Simulation summary

* (101) face of α-cristobalite (SiO2) bearing 4.9 single silanols (≡Si–OH) per square nanometre, reaction La-O-H* + SiCl4 → La-O-SiCl3* + HCl (next cycle's ligand exchange; following O-H* + LaCp3 → O-La(C5H5)2* + CpH and then O-La(C5H5)2* + H2O → O-La(C5H5)(OH)* + CpH and then O-La(C5H5)(OH)* + H2O → O-La(OH)2* + CpH; the grafted La is bonded to two O and two OH of the surface), 1.63 nm² supercell: transition-state theory on RPBE//r²SCAN+rVV10 (remark: r2SCAN+rVV10 missed its lab check on barriers; a lower path may exist; the starting surface has a lower form) log k (k in s⁻¹) for crossing the barrier from an intermediate, 100 °C 8.8, log k (k in s⁻¹) for crossing the barrier from an intermediate, 200 °C 9.7, log k (k in s⁻¹) for crossing the barrier from an intermediate, 300 °C 10.2, log k (k in s⁻¹) for crossing the barrier from an intermediate, 400 °C 10.6
* β-Si3N4(0001) terminated with 6.0 NH2 and 6.0 NH groups per nm², reaction N-H* + N-Zr(C5H5)(NMe2)2* → (N)2Zr(C5H5)(NMe2)* + HNMe2 (later ligand exchange; following N-H* + ZrCp(NMe2)3 → N-Zr(C5H5)(NMe2)2* + HNMe2; the grafted Zr is bonded to one NH of the surface), 1.50 nm² supercell: transition-state theory on HSE06-D3(BJ)//r²SCAN+rVV10 with a ωB97M-V cluster correction (remark: r2SCAN+rVV10 missed its lab check on barriers; may be largely strain) log10 of the first-order rate constant for barrier crossing in 1/s at 100 °C 2.0, log10 of the first-order rate constant for barrier crossing in 1/s at 200 °C 4.2, log10 of the first-order rate constant for barrier crossing in 1/s at 300 °C 5.7, log10 of the first-order rate constant for barrier crossing in 1/s at 400 °C 6.7